DFT results

Within r2SCAN, Li₂FePd₃ [Cmmm, No. 65] is found to have a calculated bandgap energy of 0.00 eV.

Te4O9 [R-3] was studied in r2SCAN+rVV10, where its layer exfoliation energy equals 31.67 meV/Å^2.

Within r2SCAN, RbK₂TbV₂O₈ [P3̄m1, No. 164] is found to have a formation energy per atom of -2.81 eV atom⁻¹.

Within r2SCAN, ZrMnGe₂ [Pbam, No. 55] is found to have a lowest antisite pair formation energy of 1.95 eV.

Within r2SCAN, HfVB4 [P6/mmm] is found to have an intrinsic resistivity at 300 K of 8.9 μΩ-cm.

Within r2SCAN+rVV10, the (110) surface of TiMoTc2 [Fm-3m] is found to have an electron work function of 4.72 eV.

The (113) surface of GdZrCu4Si4 [P4/mmm] was studied in r2SCAN, where its electron work function equals 4.36 eV.

Within r2SCAN, Sc₆Cu₂O [C2/m, No. 12] is found to have an average volume per atom of 18.3 Å³/atom.

Within r2SCAN, Pb₇CuSn₂₄Te₃₂ [R3m, No. 160] is found to have a rigidity modulus of 18 GPa and a modulus of elasticity in tension of 44 GPa.

LiCdAsO4 [Cmcm] was studied in r2SCAN+rVV10, where its formation energy per atom equals -1.71 eV atom⁻¹.

Within r2SCAN, the (112) face of La₂Cu₂Ga [Immm, No. 71] is found to have a surface energy per unit area of 0.93 J/m².

Within r2SCAN, V6Si5 [Ibam] is found to have a crystal density of 5.21 g/cm³, a formation energy with respect to competing phases of 6 meV atom⁻¹, a cohesive energy of the solid of 5.24 eV atom⁻¹ and a DOS(E_F) of 0.61 per eV per atom. In experiments on V6Si5 (Ti6Ge5 type, Immm), the density is 5.09 g/cm³.